Computed values

Formula; System; Functional; Remark; Result
CH3C* on Al/Cu-terminated θ-CuAl2(101); slab cell with a surface area of 1.41 nm²; optB88-vdW//rev-vdW-DF2; "not checked against measurements; the surface itself rearranges; at best metastable in rev-vdW-DF2"; adlayer formation energy per adsorbate at 7.1/nm², with gaseous CH4 and H2 as reference states 2.25 eV
an adlayer of Cp on Al-terminated Ni2Al3(10-11); 1.21 nm² cell; optB88-vdW//rev-vdW-DF2; "not checked against measurements; a forced packing, past saturation"; adlayer formation energy per adsorbate at 5.8/nm², with gaseous CH4 and H2 as reference states 5.88 eV
CH3O adsorbates on η2-CuAl(001) with Al/Cu termination, b < c < a axis convention; slab cell with a surface area of 1.23 nm²; RPBE//rev-vdW-DF2; "not checked against measurements; the surface itself rearranges"; "coverage-dependent average formation energy per adsorbate, θ = 4.1 nm⁻², relative to CH4, H2O and H2 in the gas phase 0.30 eV; coverage-dependent average formation energy per adsorbate, θ = 5.7 nm⁻², relative to CH4, H2O and H2 in the gas phase 0.38 eV"
an adlayer of CH3C on Ir(100); 1.19 nm² cell; RPBE//rev-vdW-DF2; -; adlayer formation energy per adsorbate at 10.1/nm², with gaseous CH4 and H2 as reference states 2.20 eV
Rh(100) with an adlayer of F atoms; slab cell with a surface area of 1.16 nm²; optB88-vdW//rev-vdW-DF2; -; "E_f per adsorbate at 17.2 nm⁻² (average, referenced to F2(g)) -2.18 eV; E_f per adsorbate at 18.1 nm⁻² (average, referenced to F2(g)) -2.05 eV"
atomic-F-covered Al-terminated D023-ZrAl3(110) surface; slab cell with a surface area of 1.47 nm²; RPBE//rev-vdW-DF2; not checked against measurements; "E_f per adsorbate at 0.7 nm⁻² (average, referenced to F2(g)) -4.31 eV; E_f per adsorbate at 2.0 nm⁻² (average, referenced to F2(g)) -4.33 eV"